At the LAK on r2SCAN geometries level, an O atom (of a hydroxyl; neighbours Zn at 1.96 Å (which has 4 O), Ga at 2.01 Å (4 O); H at 0.980 Å; 0.98 Å from the defect) at interstitial H (charge -1; as a hydroxyl; nearest metals Ga at 2.6 Å, Zn at 2.6 Å, Zn at 2.7 Å, In at 3.0 Å and Ga at 3.2 Å) in amorphous InGaZnO4 (a-InGaZnO4) (remark: such values missed their lab check; a learned potential made the glass; it may ionize in a larger cell; metals trap two of the electrons, and in HSE06 such forms are almost never as stable as charge +1; includes a lasting rearrangement of the glass) shows a quadrupole coupling C_Q of ¹⁷O of 6.33 MHz and a field-gradient asymmetry η of 0.88.